Simulation summary

Formula & Case & Method & Remark & Result \\
\hline
H-decorated P_Si near the interface of SiO$_{2}$ on Si(001), interface model 3 & Si side of interface 1, d = 7.7 Å & r2SCAN meta-GGA & one site in one model; the passivant doesn't stay bonded at the defect; its depth differs with its charge; not checked against measurements & hydrogen binding energy referenced to the free atom for a Fermi level at the silicon valence band edge (positive when bound) 0.98 eV \\
substitutional B on the Si site with added H near the SiO$_{2}$/4H-SiC{0001} interface & 3.7 Å from the SiO$_{2}$/4H-SiC(0001) Si-face interface (interface 1), on the 4H-SiC side & HISS & one site in one model; not checked against measurements & detachment energy of hydrogen as a free atom, with the charge state staying at 0 3.97 eV; detachment energy of hydrogen as a free atom, with the charge state staying at -1 0.70 eV; BE vs. free H atom (E$_{F}$ at 4H-SiC VB edge, positive = bound) 3.97 eV; energy gain on capture of a neutral H atom from vacuum (Fermi level at the centre of the 4H-SiC gap, positive if exothermic) 2.96 eV; H binding energy E$_{b}$ (free-atom reference, positive if bound, E$_{F}$ at the 4H-SiC CBM) 1.12 eV \\
an N dangling bond (backed by two Si) with added H near the interface of Si3N4 on the polar faces of GaN & 2.7 Å into the amorphous Si3N4 from interface 1, the Ga face, (0001), of GaN against Si3N4 & HSE06 hybrid DFT & one site in one model; a lower structure may be missing; a form with H as a separate proton is probably lower; not checked against measurements & hydrogen binding energy referenced to the free atom (Fermi energy at the GaN valence-band maximum, positive if favourable) 4.24 eV \\
C on Ga's site with added H near the interface of Al2O3 on GaN(0001) & d = 1.3 Å into GaN, interface 1: Ga-polar GaN(0001)/Al$_{2}$O$_{3}$ & HISS & one site in one model; the passivant doesn't stay bonded at the defect; not checked against measurements & detachment energy of hydrogen as a free atom, with the charge state staying at +1 2.63 eV \\